We ran HSE on Au4Ti (I4/m) (-1% biaxial strain in the (001) plane) and found that its computed band gap Eg is 0.00 eV.
When PbBaNCl (Pmm2) is calculated with rVV10 (remark: without LO-TO splitting), the highest Γ-point phonon frequency is 325 cm-1.
When HgVC4N4S4 (I-4) is calculated with r²SCAN, the mean atomic volume is 21.5 Å3/atom.
When La5P4Sb (Immm) is calculated with MS-PBEl, the density of states within about 0.2 eV of the Fermi energy is 0.088 states/eV per atom.
We ran SevenNet-0 (machine-learned potential) on TlOsBr6 (R-3m) (+1.5% uniaxial strain along [11-20]) and found that its mean atomic volume is 35.6 Å3/atom.
We ran MACE-MPA-0 (machine-learned potential) on Au4Ga3Bi3 (P3m1) (+0.5% biaxial strain in the (0001) plane) and found that its strain energy per atom is 0.153 meV per atom and its avg. in-plane stress (+ = tension) is 0.212 GPa.
When RuAsSe (P2_1) (+3% biaxial strain in the (001) plane) is calculated with r²SCAN, the mean atomic volume is 18.6 Å3/atom.
When Mg3CdZn2Se6 (Cm) (on the lattice of Mg3CdZn2S6) is calculated with HSE, the computed direct band gap is 3.309 eV.
When IrLiSi2O6 (R3) is calculated with SOGGA (remark: doubtful), the harmonic mean of the directional hole effective masses is 3.701 m0.
When HgTe (F-43m) at ambient pressure is measured, the band gap is 0.0 eV (300 K). When rock salt mercury(II) telluride (Fm-3m) (at 3 GPa) is calculated with r²SCAN, the computed band gap Eg is 0.00 eV.
We ran r²SCAN on Rb2MoOCl5 (I4mm) and found that its mean atomic volume is 27.3 Å3/atom.
When K5PdAgO2 (P4/mmm) (-1% uniaxial strain along [001]) is calculated with r²SCAN, the mean atomic volume is 28.8 Å3/atom.